DFT results

With CCSD(T)//ωB97X-D3(BJ), we obtain for MoH(CO)2⁻ formation from gaseous MoH(CO)3 by electron-induced dipolar dissociation with loss of CO⁺ (remark: not checked against measurements; a ground state's spin is unsure) a thermodynamic threshold energy at 0 K of 13.69 eV.
Calculations on an iron interstitial in α-Si3N4 (P31c, No. 159) with DD-RSH-CAM (remark: a lower state may be missing; less sure for a partly filled d or f shell; this method missed its lab check) yield an ε(+1/+2) − Ev of 3.45 eV, an Ec − ε(+1/+2) of 3.80 eV, an ε(-1/+1) − Ev of 5.79 eV, an Ec − ε(-1/+1) of 1.46 eV, an ε(-3/-1) − Ev of 6.35 eV and an Ec − ε(-3/-1) of 0.90 eV.
Calculations on the reaction Si-CH3 + H2 → Si-H + CH4 of one molecule with one Si-CH3 bond in porous OSG (SiCOH) with CH3/Si = 2/3 (Si27C18O45H54 cell) (at one 1.84 Å Si–C linkage selected for a low-energy saddle point, target Si bonded to 3 O and 1 C, leaving C to 3 H and 1 Si, with Si–C–X angles of 109°, 111° and 112°) with PBE0-D3(BJ) on r2SCAN+rVV10 geometries (remark: not checked against measurements; the glass is a bond-switching model) yield a reactant complex energy with respect to the isolated molecule and the empty glass of -0.09 eV.
Calculations on interstitial As in BN (F-43m) (charge +3, no free-carrier scattering) with HSE06 (partly with r2SCAN force constants) + T-matrix and Boltzmann transport (remark: the same calculation in r2SCAN missed its lab check on dopants that give free carriers; the defect's scattering is probably a little low) yield a defect density threshold for 10% suppression of κph at T = 300 K of 1.4e+18 per cm³ and a defect density threshold for 50% suppression of κph at T = 300 K of 2.3e+19 per cm³.
Calculations on interstitial F in CoSi (P213) (under 1 bar of F2, if no compound forms) with DFT (r2SCAN) (remark: not checked against measurements) yield a log10 of the fluorine solubility (atoms per host atom) at 100 °C of -43.4, a log10 of the fluorine solubility (atoms per host atom) at 400 °C of -26.0 and a log10 of the fluorine solubility (atoms per host atom) at 800 °C of -17.8.
Calculations on gaseous AlMe3(OH2) (name: aquatrimethylaluminium) with ωB97X-D3(BJ) yield a Hirshfeld charge q(Al) of 0.45 e, a least positive Hirshfeld charge on one methyl ligand of -0.25 e, a most positive methyl ligand charge (Hirshfeld) of -0.23 e and a Hirshfeld charge on the aqua ligand of 0.27 e.
With hybrid DFT (HSE06), we obtain for a chromium–carbon defect pair (Cr_i–C_Si) in Si-I (charge 0, spin 2, about Cs symmetry, nucleus: C with 3 Si at 1.91 to 1.94 Å and 1 Cr at 2.08 Å, part of the defect, 2.08 Å from the atom with the most spin) (remark: rough, as it's sensitive to the k-mesh) a smallest-magnitude principal component of the carbon-13 HFC tensor of -13.0 MHz, a ¹³C hyperfine tensor eigenvalue with the second-largest absolute value of -13.2 MHz, an A(¹³C) principal value (largest in magnitude) of -20.1 MHz and a core-polarization correction to the ¹³C Fermi-contact hyperfine coupling of 2.48 MHz.
Calculations on clean GaN(10-10) with adsorbed WF6 (non-dissociative adsorption, θ = 1.01 nm⁻²) with ωB97M-V//r2SCAN+rVV10 (remark: not checked against measurements; partly dissociated, with a bond stretched by over 18%) yield an electronic adsorption energy ΔE_ads, exothermic negative of -2.65 eV.
Calculations on the reaction Sc* + 3 F* + 2 CH4(g) → Sc vacancy + ScF(CH3)2(g) + 2 HF(g) at a top Sc atom (originally bonded to 5 F) on ScF3(100) at its fivefold site (1.62 nm² cell) with RPBE//r2SCAN+rVV10 (remark: r2SCAN+rVV10 missed its lab check on which materials etch; the vacancy's form may be peculiar to r2SCAN+rVV10) yield an overall reaction energy per removed atom of 9.86 eV.
With r2SCAN-D4//ωB97X-D3(BJ), we obtain for the gas-phase dissociative ionization e⁻ + InCl3(NCMe) → InCl3 + MeCN⁺ + 2 e⁻ (NCMe: acetonitrile) (remark: not checked against measurements) a thermodynamic threshold energy at 0 K of 12.63 eV.
With CCSD(T)//ωB97X-D3(BJ), we obtain for the appearance of F⁺ from gaseous CF3CF2CH3 under electron impact (co-products: CH3CFCF3 + 2 e⁻) (parent molecule: 1,1,1,2,2-pentafluoropropane) a thermodynamic threshold energy at 0 K of 22.43 eV.
Calculations on a free-standing (010) film of 10 cation layers cut from β (C2/m) Ga2O3 (indexed on a 12.2 × 3.0 × 5.8 Å cell, with 2 NH3 taken up on each face per 69 Å² cell) with r2SCAN on r2SCAN+rVV10 geometries (remark: not checked against measurements; sensitive to the arrangement of H) yield an absolute difference in E_vac between the top and bottom surfaces of 0.00 eV.
Calculations on Si randomly substituted for Co in cobalt silicide (CoSi2) (Fm-3m, No. 225) (9% of Co sites, equivalent to 2.9 per 100 total lattice sites) with DFT (PBEsol) yield a r.m.s. atomic displacement √⟨u²⟩ relative to the lattice sites of 0.08 Å and a largest principal strain against the perfect crystal at equal volume (in any cell, uncertain by up to 2 points) of 0.3 %.
With B2GP-PLYP-D3(BJ)//ωB97X-D3(BJ), we obtain for AsOBr⁺ formation from gas-phase AsO2Br (e⁻ + AsO2Br → AsOBr⁺ + O + 2e⁻) (remark: not checked against measurements) a thermodynamic threshold energy at 0 K of 13.45 eV.
With DD-RSH-CAM, we obtain for iron at a substitutional site in diamond-cubic Ge (remark: an unsure finite-size correction; spin-orbit coupling matters here, and is left out; may be too deep; less sure for a partly filled d or f shell; this method missed its lab check) an ε(-1/0) − Ev of 0.26 eV and an Ec − ε(-1/0) of 0.45 eV. Experiment gives Ge (Fd-3m) a defect level above the valence band of 0.35 eV (for Fe, deep acceptor) and a defect level below the conduction band of 0.27 eV (for Fe, acceptor).
Calculations on the reaction Ga(CH3)3(g) + H* → Ga(CH3)2* + CH4(g) (exchange with a surface group; the molecule's C atom bonds to the surface group's H atom, and the rest of the molecule stays on the surface) at a surface Al atom on H-covered (0001) surface of AlN (fractional H surface coverage 0.75, slab supercell with 1.00 nm² surface area per side) with transition-state theory on RPBE//r2SCAN+rVV10 (remark: not checked against measurements; other bonds change too) yield a lg(r/s⁻¹) per free surface site, gas → TS, 1 Torr, 1100 °C of -7.7, a lg(r/s⁻¹) per free surface site, gas → TS, 1 Torr, 1350 °C of -6.3 and a lg(r/s⁻¹) per free surface site, gas → TS, 1 Torr, 1600 °C of -5.3.
With rev-vdW-DF2//r2SCAN+rVV10, we obtain for the reaction Co* + 2 Hhfac(g) → Co vacancy holding 2 H + Co(hfac)2(g) at a top Co atom (originally bonded to 5 O) on unpassivated CoO(100) surface (lateral cell area of 1.42 nm²) (remark: r2SCAN+rVV10 missed its lab check on which materials etch; a structure isn't fully relaxed; another spin state is close in energy; its electronic state is in doubt) an overall reaction energy per removed atom of -1.15 eV.
Calculations on the initial uptake of Mo(CO)6 after the inhibitor benzaldehyde (100 Pa; a full layer wherever it stays) on clean W(110) vs. a-Si3N4, σ(NH2) = 4.3 nm⁻², σ(NH) = 4.3 nm⁻² (p_precursor = 10 Pa) with transition-state theory on r2SCAN+rVV10 (no better than guessing on published processes) (remark: this method missed its lab check on sticking probabilities; first steps on ideal surfaces, not a film's selectivity; one patch of a glass that a learned potential made; the slab has a lower form; this approach missed its lab check on selectivity; uptake on W(110) is rough) yield a log10 of the uptake rate ratio of W(110) to Si3N4 at 150 °C of 3.7, a log10 of the uptake rate ratio of W(110) to Si3N4 at 250 °C of 2.6 and a log10 of the uptake rate ratio of W(110) to Si3N4 at 350 °C of 1.8.
Calculations on Fe (Im-3m) (in shear on (110) along [1-10], other stresses relaxed) with DFT (PBEsol) yield an initial shear modulus of 77 GPa.
Calculations on [Ru(NH3)(H2O)5]^3+ + NH3 <=> [Ru(NH3)2(H2O)4]^3+ + H2O (aqueous) with r2SCAN-D4/SMD//B3LYP-D4 with no outer waters (remark: the same calculation in ωB97M-V/SMD missed its lab check; the method's mean absolute error on like measurements is 8.8 log units) yield a decadic logarithm of the complexation constant at 25 °C of 11.5.
Calculations on the electron-induced heterolytic cleavage NbI3 → NbI2⁺ + I⁻ in the gas phase with r2SCAN-D4//ωB97X-D3(BJ) (remark: not checked against measurements) yield a thermodynamic threshold energy at 0 K of 7.57 eV.
With DFT (r2SCAN), we obtain for a hydrogen–nitrogen defect pair (H_i–N_O) in cubic Y2O3 (charge state 0) (remark: such values missed their lab check, which had only other elements) an initial-state shift in Y 3d core-electron binding energy (ΔCEBE) from its perfect-crystal value, for a single atom 4.7 Å from the defect center of -0.04 eV, an initial-state shift in Y 3d core-electron binding energy (ΔCEBE) from its perfect-crystal value, for a single atom 4.8 Å from the defect center of -0.05 eV and an initial-state shift in Y 3d core-electron binding energy (ΔCEBE) from its perfect-crystal value, for a single atom 5.5 Å from the defect center of -0.05 eV.
Calculations on an F atom (bonded to 3 Mo of the surface) of adsorbed atomic F on Mo(110) with half a monolayer of O adsorbed at three-fold hollows in a (2×1) pattern (θ = 0.89 nm⁻²) with RPBE ΔSCF on r2SCAN+rVV10 geometries (remark: not checked against measurements) yield a chemical shift of the fluorine 1s binding energy relative to fluorine bonded to hydrogen in HF vapour, corrected by adding the work function of the adsorbate-free surface of -5.09 eV.
With ωB97M-V//ωB97X-D3(BJ), we obtain for the gas-phase dissociative ionization e⁻ + SiMe(OMe)2 → SiMe(OMe) + OCH3⁺ (rearranged) + 2 e⁻ (remark: not checked against measurements) a thermodynamic threshold energy at 0 K of 10.30 eV.